First-principles data

| formula | case | method | remark | quadrupole coupling C_Q of ⁶⁷Zn [MHz] |
|---|---|---|---|---|
| melt-quenched amorphous InGaZnO4 (quench rate 270 K/ps) | Zn atom (bonded to 4 O; 2.78 Å from the defect) at interstitial H (charge +1; as a hydroxyl; nearest metals Ga at 2.3 Å, Zn at 2.5 Å, Zn at 2.6 Å, Ga at 2.6 Å and Zn at 2.8 Å) | HSE06 on r2SCAN geometries | such values missed their lab check; a learned potential made the glass; includes a lasting rearrangement of the glass; the sign means little, as η is near 1 | 18.5 |